rhombohedral BiSbSTe₂ (R3m, #160) / r2SCAN+D4 (remark: doubtful: it includes the strain energy of another functional's geometry) / ΔE_f -0.20 eV atom⁻¹
trigonal CoPdNi (P3m1, #156) / PET-OMat-S (machine-learned potential) / ΔE_f 0.07 eV atom⁻¹